Calculated properties

HISS+SOC run on MgHg4Se4Te (I-4m2, no. 119) finished: calculated band gap = 0.38 eV
HSE06 hybrid DFT run on Co2STe (P-4m2) (remark: without LO-TO splitting) finished: highest zone-center phonon frequency = 513 cm-1
OFR2 run on Ti5Ta (P-1, no. 2) finished: formation energy = 0.07 eV/atom
DFT (PBEsol) run on AuAg2Sn (P4/mmm, no. 123) finished: lowest optical phonon at the zone centre (negative if imaginary) = 69.07 cm⁻¹, resistivity from phonons at 300 K (in the basal plane) = 8.261 μΩ cm, resistivity from phonons at 300 K (along c) = 9.132 μΩ cm, electron-phonon coupling constant λ = 0.424, electrons' mean free path at 300 K = 11.41 nm
rVV10 run on RhScBr6 (C2, no. 5), in the RhAlBr6 lattice finished: lowest optical phonon at the zone centre (negative if imaginary) = 64.84 cm⁻¹
PET-OMAD-S+D3(BJ) (machine-learned potential) run on H4SnP2F2 (C2/m, no. 12), -2% (001) biaxial strain finished: energy relative to the unstrained cell = 2.228 meV/atom, mean in-plane stress, positive in tension = -1.320 GPa
HISS run on FePSe (Pmn21) (remark: doubtful: it relaxed to a cell whose proportions differ from the given one's by over 8%) finished: largest spin moment on one atom = 1.235 μB
optB88-vdW run on Be2Si2P3Sb (C2) finished: hole mass (harmonic mean over directions) = 0.295 m_e
PET-OMat-S (machine-learned potential) run on Au2Cd3 (P-3m1, no. 164) finished: lowest optical phonon at the zone centre (negative if imaginary) = 45.22 cm⁻¹
DFT (PBEsol) run on SrPtO3 (P6322, no. 182) finished: volume = 15.2 Å³/atom
PET-OMat-S (machine-learned potential) run on Zr2PdSi2 (P4/mbm, no. 127) (remark: without LO-TO splitting) finished: highest zone-center phonon frequency = 429 cm-1
rev-vdW-DF2 run on BSe (boron monoselenide) (P-3m1, no. 164) finished: lowest optical phonon at the zone centre (negative if imaginary) = 125.9 cm⁻¹, mean lattice thermal conductivity at 300 K = 68.68 W/(m K), lattice thermal conductivity across the c axis at 300 K = 101.1 W/(m K), mean lattice thermal conductivity at 300 K with a single isotope of each element = 133.0 W/(m K)